Simulation summary

Compound; Space group; Theory; Atomic volume [Å³ per atom]
Hf3SeS5; R3; HSE06+D3(BJ); 22